Simulation summary

crystal & symmetry & case & functional & remark & highest zone-center phonon [cm⁻¹] \\
\hline
cubic Nb$_{3}$Pd & #223 & - & SevenNet-0 (machine-learned potential) & without LO-TO splitting & 189 \\
orthorhombic C$_{8}$O$_{4}$Te$_{2}$ & #58 & (001) in-plane biaxial strain of +3% & r²SCAN+D3(BJ) & without LO-TO splitting & 1828 \\
trigonal Sn$_{3}$SeTe$_{2}$ & #164 & uniaxial strain ε = +1% along [0001] & DFT-PBEsol & without LO-TO splitting & 142 \\
orthorhombic In$_{3}$GaN$_{3}$Sb & #38 & - & DFT-HSE06 & without LO-TO splitting & 547 \\
tetragonal CuAl$_{3}$P$_{2}$Te$_{2}$ & #115 & - & MACE-MPA-0 (machine-learned potential) & without LO-TO splitting & 378 \\
CoWAs2 & P63/mmc & - & DFT-HSE06 & without LO-TO splitting & 288 \\
tetragonal Al$_{4}$AsSb$_{3}$ & #121 & - & vdW-DF-C09 & without LO-TO splitting & 350 \\
cubic TaRuFeTl & #216 & - & DFT-HSE06 & without LO-TO splitting & 245 \\
Ta8Pt & I4/mmm & - & PET-MAD-S 1.6 (machine-learned potential) & without LO-TO splitting & 163 \\
monoclinic C$_{15}$H$_{7}$Cl$_{2}$N$_{4}$O$_{2}$ & #14 & - & r²SCAN+D3(BJ) & without LO-TO splitting & 3251 \\
monoclinic XeC$_{2}$O$_{4}$F$_{2}$ & #12 & (100) in-plane biaxial strain of -4.5%, no out-of-plane cell relaxation & rVV10 & without LO-TO splitting & 2281 \\
tetragonal Sc$_{2}$IrCo & #123 & - & PET-OMat-S (machine-learned potential) & without LO-TO splitting & 278 \\
C6H8FNTe2 & P41 & - & rVV10 & without LO-TO splitting & 3264 \\
Mg3ZnHf4Co6 & Pm & - & PET-OMat-S (machine-learned potential) & without LO-TO splitting & 320 \\
orthorhombic PdCuBiSeS & #36 & - & SevenNet-0 (machine-learned potential) & without LO-TO splitting & 242 \\
orthorhombic Ca$_{2}$HgO$_{3}$ & #71 & - & BLYP & without LO-TO splitting & 362 \\
monoclinic TiVPd$_{4}$ & #12 & - & DFT-PBEsol & without LO-TO splitting & 268 \\
cubic Ag$_{7}$Pb & #225 & - & DFT-HSE06 & without LO-TO splitting & 147 \\
hcp Cd & #194 & under 4.5 GPa & DFT-r2SCAN & without LO-TO splitting & 132 \\
Ba2NbO4 & I4/mmm & - & SevenNet-0 (machine-learned potential) & without LO-TO splitting & 482 \\
monoclinic Mg$_{2}$TlAl$_{2}$ & #10 & - & DFT-HSE06 & without LO-TO splitting & 348 \\
tetragonal TaPt$_{4}$Ni$_{4}$ & #139 & - & EAM (force field) & without LO-TO splitting & 238 \\
rhombohedral Cd$_{2}$AlBiO$_{6}$ & #146 & - & SevenNet-0 (machine-learned potential) & without LO-TO splitting & 601 \\
tetragonal Sr$_{2}$InBi$_{5}$ & #139 & - & DFT-r2SCAN & without LO-TO splitting & 120 \\